{"compound": "TaHfN", "space_group": "P4/nmm", "system": "(100) surface plane, 8.2 Å film", "method": "r2SCAN+D3(BJ)+SOC", "calculated band gap [eV]": 0.0}
{"compound": "Sr2La2O5", "space_group": "Cmce", "system": "(001) surface, 13.6 Å film", "method": "HSE", "surface energy [J/m2]": 1.3}
{"compound": "Rh2O3", "space_group": "Pbcn", "system": "(100) surface, 10.8 Å film", "method": "GGA-PBEsol", "surface energy [J/m2]": 1.5}
{"compound": "TiPtSe4", "system": "In substituting for Ti in a sheet, 1 in 6", "method": "vdW-DF-cx", "remark": "doubtful: it includes the strain energy of another functional's geometry", "substitution energy [eV]": 3.1}
{"compound": "BeGeSb2", "space_group": "I-42d", "system": "(110) surface plane, 8.2 Å film", "method": "GGA-PBEsol", "calculated band gap [eV]": 0.0}
{"compound": "Ga4PAs3", "space_group": "Pm", "system": "Te dopant on an As site (Te_As) (site 5 of 6), 1 in 12", "method": "MACE-MPA-0 (machine-learned potential)", "substitution energy [eV]": 0.3}
{"compound": "La3Pt3InSn2", "space_group": "Amm2", "method": "r²SCAN", "volume [Å³/atom]": 24}
{"compound": "InBi2O4F", "space_group": "C2/m", "system": "(010) surface plane, 6.8 Å film", "method": "HSE", "calculated smallest direct gap [eV]": 3.487}